crystal & space group & functional & shear modulus of elasticity [GPa] & elastic modulus (E) [GPa] \\
\hline
SrAu₂O₄ & I4₁/a & r2SCAN+rVV10 & 46 & 121 \\